Calculated properties

monoclinic Mo2NbCrO10 [#11] | the spin-polarised Bethe-Salpeter equation (on G0W0's levels from HSE06) | energy of the lowest d-d exciton by the Bethe-Salpeter equation: 1.99 eV